1. hydroxylated α-cristobalite SiO2(101) (4.9 OH/nm², single silanols), etch step (*O)SiF3 + CF2(g) → SiF3-CF2-*O (CF2 inserting into the Si-O back bond; once the site has reacted with 2 HF), 1.63 nm² cell: HSE06-D3(BJ)//r²SCAN+rVV10 with a CCSD(T) cluster correction (remark: not checked against measurements) initial-state adsorption energy Ead (negative for binding) -0.33 eV, energy change on forming the product from the separated reactants -0.47 eV
2. gaseous Hf(iBu)4: PBE0-D3(BJ) distance from the central Hf to the ligand C atom 2.206 angstrom, IAO atomic charge at the Hf center 1.47 e, Q_Bader of the central Hf 2.27 e
3. interstitial hydrogen in amorphous indium gallium zinc oxide (In:Ga:Zn = 2:2:1), 168-atom sample no. 5: HSE06 (relaxed in HSE06) (remark: a learned potential made the glass; the activation energy is too high, to judge by measurements) minimax barrier for long-range diffusion starting at the lowest-energy site, charge state +1 1.42 eV
4. amorphous InGaZnO4 of low density (5.24 g/cm³), Ga atom (bonded to 4 O at 1.82 to 1.91 Å), defect-free, quenched sample 2: HSE06 on r²SCAN geometries (remark: such values missed their lab check; a learned potential made the glass) ⁷¹Ga C_Q 16.9 MHz
5. H3PO4-promoted aqueous-phase hydrolysis of the Si-O linkage in the Si(OSiH3)3-OSiH3 cluster representing SiO2, 3 further explicit waters, etchant at 1 mol/L, an alternative to the lowest path found, associative path: r²SCAN-D4/SMD//B3LYP-D4 (remark: this method missed its lab check) overall free-energy barrier ΔG‡ (25 °C, largest climb from the reactants or any earlier minimum) 87.9 kJ/mol
6. pristine W(110), C atom (in C8H24N4Ta; bonded to 3 H and N; C-N 1.47 Å; one of 6 alike) of reacted Ta(NMe2)5 (split into C8H24N4Ta (on W) and C2H6N (on W)), coverage 0.88 per nm²: RPBE ΔSCF on r²SCAN+rVV10 geometries (remark: its lab check passed, but had no case like this; other products may be lower) C 1s BE (vs. EF, one-point calibration to experiment) 285.29 eV
7. vacuum-separated HfO2 (101) slab containing 5 cation planes and constructed from the tetragonal structure (space group P42/nmc), indexed on a 3.6 × 3.6 × 5.2 Å cell, bare: PBEsol on r²SCAN+rVV10 geometries (remark: not checked against measurements; it may have no barrier to the lower form; only metastable) surface formation energy (mean of both faces) 1.24 J/m², energy above the bulk monoclinic (P21/c) polymorph 481.3 meV per cation, absolute electrostatic potential energy difference between the vacuum regions on either side of the slab 0.00 eV
8. aqueous [Hf(C3H4O3)(OH)2(H2O)3], pentagonal bipyramidal, singlet, ligand bound by 1 alcohol O and 1 carboxyl O; ligand, in any protonation state: L-lactate: ωB97M-V/SMD//B3LYP-D4 with no outer waters Wiberg bond order from Hf to the ligand's alcohol O 0.68, ligand carboxyl O–Hf Wiberg bond order 0.45, smallest Hf–O(hydroxide) Wiberg bond index (WBI) 0.72, maximum hafnium–hydroxide bond order (Wiberg) 0.84, minimum Hf–water Wiberg bond order 0.30, highest Wiberg bond index (WBI) between Hf and a coordinated water molecule 0.33
9. aqueous Si–N bond cleavage in SiF3-N(SiH3)2 (Si3N4 cluster model) by H2O with the assistance of H3PO4, 3 further explicit waters, etchant at 1 mol/L, associative path: LC-ωPBE-D3(BJ)/SMD//B3LYP-D4 (remark: this method missed its lab check) free energy of the Si–N bond-breaking transition state TS4 relative to the isolated reactants at 25 °C 16.4 kJ/mol, Gibbs free energy of the product complex relative to the separated reactants at 25 °C -7.2 kJ/mol
10. (111) surface of silicon with every outermost atom terminated by a single hydrogen atom, etch step (*Si)GeBr3 + HCl(g) → *SiH + GeBr3Cl(g) (HCl breaking the last Ge-Si back bond), 1.15 nm² cell: transition-state theory on rev-vdW-DF2//r²SCAN+rVV10 (remark: r2SCAN+rVV10 missed its lab check on barriers) common logarithm of the rate in s⁻¹ per empty site for crossing the barrier from the gas at 1 Torr and 25 °C -31.3, common logarithm of the rate in s⁻¹ per empty site for crossing the barrier from the gas at 1 Torr and 250 °C -16.7, common logarithm of the rate in s⁻¹ per empty site for crossing the barrier from the gas at 1 Torr and 600 °C -8.7, log10 of the rate constant in s⁻¹ for reaction from the adsorbed state at 25 °C -26.1, log10 of the rate constant in s⁻¹ for reaction from the adsorbed state at 250 °C -10.0
11. the reaction AlH2(N(CH3)3)* → AlH(N(CH3)3)* + H* on Al-terminated Al3Ta(110): RPBE//rev-vdW-DF2 (remark: the saddle is mainly another motion than the bond's breaking; the top lies below the separated reactants or products) activation energy from the adsorbed reactant 0.48 eV
12. AlCp adsorbed on Al-terminated Al3Ti(110): rev-vdW-DF2 (remark: this method missed its lab check) formation energy (against AlCp(g)) -1.94 eV, formation energy relative to Al(s), CH4(g) and H2(g) 4.79 eV
13. monoclinic HfZrO4 (space group Pc), Cu_Hf center, net spin 4 μB at charge +1 and 3 μB at charge 0: HISS (remark: one charge is never the lowest (negative U); the same atoms are lower as another defect; the spin is unsure; such values missed their lab check) Franck–Condon relaxation energy in charge state +1 after a vertical transition from charge state 0 1.18 eV, Huang–Rhys S of the final charge state +1 after a vertical transition at the geometry of charge state 0 36, effective phonon frequency ħΩ for charge state +1 in the +1/0 configuration coordinate diagram 28 meV, Franck–Condon relaxation energy in charge state 0 after a vertical transition from charge state +1 1.10 eV, Huang–Rhys S of the final charge state 0 after a vertical transition at the geometry of charge state +1 32, effective phonon frequency ħΩ for charge state 0 in the +1/0 configuration coordinate diagram 29 meV
14. N dangling bond (backed by three Ga) with S in place of the N near the interface of SiO2 on the polar faces of GaN, 1.0 Å into the GaN from interface 2, the N face, (000-1), of GaN against SiO2: TASK (remark: one site in one model; one charge is only metastable; the defect moves or rebonds away from this site; the same calculation in HSE06 missed its lab check) energy of the +2/+1 transition level relative to the valence-band edge of GaN -0.81 eV
15. gaseous iPrCp⁻, singlet, anion of: isopropylcyclopentadienyl radical: ωB97X-D3(BJ) net Hirshfeld charge on each CH3 fragment -0.04 e, lowest sum of Hirshfeld atomic charges over one CH group -0.20 e, most positive Hirshfeld charge on a single CH group -0.04 e, Hirshfeld charge on the C atom not bonded to H -0.14 e
16. Hf-doped anatase TiO2 (1 Hf replacing Ti per 16 f.u.), stress-free, space group P-4m2, the ideal anatase cell's axes a ≤ b, single domain at 0 K and fixed strain: DFT (PBEsol) (remark: the same calculation in r2SCAN+rVV10 missed its lab check) dielectric constant along b between fields of ±1 MV/cm 67.6, electric-field-induced polarisation in the b direction under 1 MV/cm 5.90 μC/cm2, volumetric capacitive energy density at 1 MV cm⁻¹ along b 2.90 J/cm³
17. CoSi2 (113) surface, fluorite structure, unreconstructed, terrace ending in a whole Si-Co-Si layer, vicinal to (111), lowest-energy edge termination in PBEsol at midway chemical potentials, whose least coordinated atom is Si with 5 neighbours, with 1 more Si atom per period than the crystal and its terraces would have: DFT (PBEsol) (remark: not checked against measurements) surface formation energy (chemical potentials midway between the pure elements' limits) 2.13 J/m²
18. amorphous In2O3, In atom (bonded to 6 O at 2.06 to 2.38 Å), defect-free, quenched sample 3: DFT (r2SCAN) (remark: such values missed their lab check, which had only other elements; a learned potential made the glass) C_Q(¹¹⁵In) 274 MHz, EFG asymmetry parameter η 0.67
19. ion-pair production in the gas phase (e + SbOBr3 → SbBr3⁺ + O⁻ + e): CCSD(T)//ωB97X-D3(BJ) (remark: not checked against measurements) thermochemical threshold Eth(0 K) 10.84 eV
20. gaseous AlH(OMe)2, name: hydridodimethoxoaluminium: ωB97M-V//ωB97X-D3(BJ) cation relaxation energy (E_relaxed − E_neutral geometry) -0.53 eV
21. alpha-AlF3 (01-12) slab with one surplus AlF3 formula unit on the surface, reaction Al* + 3 F* + SiBr4(g) → AlF2Br(g) + SiFBr3(g) at the added Al atom (originally bonded to 5 F), 1.92 nm² cell: RPBE//r²SCAN+rVV10 (remark: r2SCAN+rVV10 missed its lab check on which materials etch) energy of the overall reaction per atom removed 1.55 eV
22. gaseous InI3⁺, doublet, cation of: indium triiodide: ωB97X-D3(BJ) net Hirshfeld charge on the In atom 0.56 e, lowest net atomic charge on I from Hirshfeld population analysis 0.08 e, highest net charge on an individual iodine atom from Hirshfeld population analysis 0.18 e, Hirshfeld spin population on the In atom 0.01, lowest Hirshfeld spin population on a single I atom 0.00, maximum Hirshfeld spin population on a single I atom 0.50
23. the gas-phase dissociation CH2ClBr⁺ → CH2Cl + Br⁺: ωB97M-V//ωB97X-D3(BJ) (remark: not checked against measurements) ΔE of dissociation at 0 K 3.92 eV
24. a Si vacancy near the interface of SiO2 on Si(110), 2.9 Å into the Si from interface 1, at a site bonded to 4 Si: HISS (remark: one site in one model; shallow levels aren't counted; a nearby site is lower; a lower state of another sort isn't counted) energetically favored charge state with EF at the VBM of silicon 1 e, most stable charge state for a Fermi level at the Si conduction-band edge -1 e